DFT results

Calculations on a (110) film of La3CuO6 (about 10 Å thick (on the ordered crystal's own axes)) with DFT (LDA) yield an electron affinity χ of 4.82 eV.

With DFT-PBEsol, we obtain for the (11-20) surface of Ga4NP2As in P3m1 (5.6 Å film) an electron affinity χ of 4.45 eV.

With vdW-DF2, we obtain for the (001) surface of orthorhombic CaZrO3 in Pnma (5.6 Å film) an electron affinity χ of 2.31 eV.

Calculations on the (010) surface of AgInTiS₃ in No. 63 (slab thickness = 22.7 Å) with mBEEF yield an electron affinity χ of 4.43 eV.

With DFT-PBEsol, we obtain for the (11-20) surface of ordered CdS₀.₂Te₀.₈ in No. 160 (slab thickness = 9.0 Å) an electron affinity χ of 4.00 eV.

With DFT-PBEsol, we obtain for the (010) surface of Pb₃SnSSe₃ in No. 8 (slab thickness = 10.6 Å) an electron affinity χ of 3.96 eV.

With hybrid DFT (HSE06), we obtain for S substituting for O in a sheet of Ge2O3 (1 in 18) (remark: doubtful) an electron affinity χ of 1.92 eV.

With hybrid DFT (HSE06), we obtain for a freestanding sheet of PtSSe (remark: doubtful) an electron affinity χ of 4.14 eV.

With HSE06+D3, we obtain for a freestanding sheet of MgS₂C₂O₆F₆ in No. 148 (2 layers thick) an electron affinity χ of 0.58 eV.

Calculations on the (010) surface of MgCdS2 in Pmc21 (7.0 Å film) with HISS yield an electron affinity χ of 3.46 eV.

Calculations on the (010) surface of MgGa₂GeO₆ in No. 15 (slab thickness = 10.4 Å) with r²SCAN+D3(BJ) yield an electron affinity χ of 5.32 eV.

Calculations on a neutral Hf-on-Ti antisite in a sheet of Hf₂TiSe₆ (36-atom host supercell) with r²SCAN+D3(BJ)-ATM yield an electron affinity χ of 5.21 eV.

Calculations on the (100) surface of CaPtH4 in Immm (3.9 Å film) with TM yield an electron affinity χ of 3.26 eV.

With DFT (r2SCAN), we obtain for the (100) surface of ScTiTaO₆ in No. 102 (slab thickness = 4.7 Å) an electron affinity χ of 4.34 eV.

Calculations on the (010) surface of TiVO4 in Imm2 (3.8 Å film) with DFT (r2SCAN) (remark: doubtful) yield an electron affinity χ of 4.61 eV.

With N12-SX, we obtain for the (010) surface of Rb₂CaZn₂S₄ in No. 12 (slab thickness = 7.9 Å) an electron affinity χ of 2.24 eV.

Calculations on the (100) surface of CdZn4S4Se in I-4m2 (5.8 Å film) with DFT (r2SCAN) yield an electron affinity χ of 3.61 eV.

With DFT (LDA), we obtain for the (11-20) surface of CdAl₄As₄Se in No. 160 (slab thickness = 6.1 Å) an electron affinity χ of 5.01 eV.

With hybrid DFT (HSE06), we obtain for the (110) surface of calcium metastannate in No. 63 (slab thickness = 6.0 Å) an electron affinity χ of 2.85 eV.

With DFT (r2SCAN), we obtain for the (100) surface of ScBiSe3 in P21/m (13.0 Å film) an electron affinity χ of 5.28 eV.

Calculations on O substituting for S in a sheet of BiSF (8.33% O) with DFT (r2SCAN) (remark: doubtful) yield an electron affinity χ of 5.03 eV.

Calculations on the (11-20) surface of FrRuF₆ in No. 166 (slab thickness = 8.1 Å) with DFT-PBEsol yield an electron affinity χ of 6.21 eV.

Calculations on the (110) surface of InSnI₃ in No. 12 (slab thickness = 17.2 Å) with SOGGA yield an electron affinity χ of 3.76 eV.

Calculations on the (010) surface of LaCoC in No. 14 (slab thickness = 6.2 Å) with HSE12s+SOC yield an electron affinity χ of 2.32 eV.